Calculated properties

rev-vdW-DF2 gives atomic N on Me-amd/Ru(0001) (3.1 Me-amd per nm²) (1.59 nm² cell, Me-amd: N,N'-dimethylacetamidinate) (remark: this method missed its lab check on clean surfaces; the clean surface's cell may differ in width) a change in adsorbate binding energy from the clean surface (positive = weakened, negative = strengthened) of 0.11 eV.
r2SCAN+rVV10//rev-vdW-DF2 predicts that MoCp(CO)2(NO) adsorbed on Mo(321) precovered with 6.6 CO per nm² (1.67 nm² cell) (remark: the same calculation in rev-vdW-DF2 missed its lab check on clean surfaces; it may split as it lands) has a change in adsorbate binding energy from the clean surface (positive = weakened, negative = strengthened) of 1.56 eV.
optB88-vdW//rev-vdW-DF2 predicts that O₂ on the Rh(111) surface at a hexafluoroacetylacetonate precoverage of 1.3 nm⁻² (1.57 nm² cell, hfac: hexafluoroacetylacetonate) (remark: the same calculation in rev-vdW-DF2 missed its lab check on clean surfaces; an adsorbed state may be short-lived; the clean surface's cell may differ in width) has a change in adsorbate binding energy from the clean surface (positive = weakened, negative = strengthened) of -0.03 eV.
RPBE//rev-vdW-DF2 gives CH₃ on the Ir(111) surface at a hexafluoroacetylacetonate precoverage of 1.9 nm⁻² (1.61 nm² cell, hfac: hexafluoroacetylacetonate) (remark: the same calculation in rev-vdW-DF2 missed its lab check on clean surfaces; the clean surface's cell may differ in width) a change in adsorbate binding energy from the clean surface (positive = weakened, negative = strengthened) of 0.39 eV.